We ran LDA on a (101)-oriented surface of tetragonal NaAlH$_4$ (4.5 Å film) and found that its calculated band gap is 4.44 eV. When AgFeRh4Al2 [P4/mmm] is calculated with HSE06, the calculated band gap is 0.00 eV. When a (10$\bar{1}$0)-oriented surface of rhombohedral Ru$_3$PtGa$_4$ [R$\bar{3}$m] (6.1 Å film) is calculated with r2SCAN+D3(BJ), the calculated band gap is 0.00 eV. We ran LDA on orthorhombic Zn$_2$Mg$_2$S$_3$Se [Pmm2] and found that its calculated band gap is 2.30 eV. When In5Se [Cm] is calculated with r²SCAN, the calculated band gap is 0.00 eV. We ran HSE06 on Sc2Zr2Fe2SiGe3 [Cm] and found that its calculated band gap is 0.00 eV. We ran HSE12 on a (10$\bar{1}$0)-oriented surface of rhombohedral YScN$_2$ [R$\bar{3}$m] (3.8 Å film) and found that its calculated band gap is 2.58 eV. We ran HSE06 on a (001)-oriented surface of orthorhombic YbAuIn$_2$ [Cmcm] (15.0 Å film) and found that its calculated band gap is 0.00 eV. We ran r²SCAN on a slab cut parallel to the (100) plane of NbNiAs (about 9 Å thick, with Sb for the outermost As) and found that its calculated band gap is 0.00 eV. When a (110)-oriented surface of tetragonal Zr$_8$Sn [I4/mmm] (20.4 Å film) is calculated with LDA, the calculated band gap is 0.00 eV. When a (110)-oriented surface of alpha-ZrSi (8.3 Å film) is calculated with GGA-PBEsol, the calculated band gap is 0.00 eV. In the lab, bulk ZrSi (B27, Pnma) shows a band gap of 0 eV (metallic, no gap). We ran r²SCAN on a (110)-oriented surface of cubic WCr [Pm$\bar{3}$m] (6.4 Å film) and found that its calculated band gap is 0.00 eV. When a (010)-oriented surface of monoclinic Ca$_3$Zn$_2$Ge$_4$ [C2/m] (6.3 Å film) is calculated with HSE06, the calculated band gap is 0.00 eV. When orthorhombic Ta$_3$W$_2$Mo$_3$ [Immm] is calculated with r2SCAN+SOC, the calculated band gap is 0.00 eV. When monoclinic Ga$_2$Al$_3$PSb$_3$As [C2] is calculated with HSE03, the calculated band gap is 1.06 eV. We ran HSE06 on the (100) surface of Rb2MgHF3 [Immm] (6.1 Å film) and found that its calculated band gap is 4.55 eV. We ran v2-sregTM on the (001) surface of BaPd4B [Pnma] (6.0 Å film) and found that its calculated band gap is 0.00 eV. When hexagonal Sb$_2$Si$_3$S$_9$ [P6$_3$/m] is calculated with HSE06, the calculated band gap is 2.88 eV. When a (100)-oriented surface of tetragonal Rb$_4$KF$_5$ [I4/mmm] (7.9 Å film) is calculated with HISS+SOC, the calculated band gap is 7.00 eV. We ran HSE06 on RuCo2 [Immm] and found that its calculated band gap is 0.00 eV. When a 2D slab of monoclinic NbWS$_3$Se [P2$_1$/m] (2 layers) is calculated with HSE06+D3(BJ), the calculated band gap is 0.00 eV. We ran GGA-PBEsol on the (001) surface of CdHfF6 [Fm-3m] (12.6 Å film) and found that its calculated band gap is 5.21 eV. We ran HSE06 on monoclinic Ca$_4$GeTe$_2$S$_3$ [C2] and found that its calculated band gap is 2.53 eV. When the (100) surface of Lu2Ni2In [P4/mbm] (3.6 Å film) is calculated with r2SCAN+SOC, the calculated band gap is 0.00 eV. When the (11-20) surface of Ta3TiC2Sn2 [P3m1] (8.0 Å film) is calculated with HSEsol+SOC, the calculated band gap is 0.00 eV. We ran HSEsol on a (110)-oriented surface of tetragonal Pt$_2$Au [I4/mmm] (7.9 Å film) and found that its calculated band gap is 0.00 eV. We ran HSE06 on a (11$\bar{2}$0)-oriented surface of trigonal In$_3$AlAs$_4$ [P3m1] (6.3 Å film) and found that its calculated band gap is 1.61 eV. We ran HISS+SOC on the Tl2HgSnTe4 (100) surface [I-42m, tetragonal] (4.2 Å film) and found that its calculated band gap is 0.92 eV. When a sheet of Pd2SeS3 [Pc] (2 layers) is calculated with HISS, the calculated band gap is 1.80 eV. When tetragonal Cu$_2$HgSiS$_4$ [I$\bar{4}$2m] is calculated with MGGAC, the calculated band gap is 1.17 eV. We ran CAM-B3LYP on trigonal AgAlS$_2$ [P3m1] and found that its calculated band gap is 5.66 eV. In the lab, AgAlS2 (chalcopyrite, I-42d) shows a band gap of 3.13 eV. When the (110) surface of IrCuO4 [I41md] (4.4 Å film) is calculated with HSE06, the calculated band gap is 0.00 eV.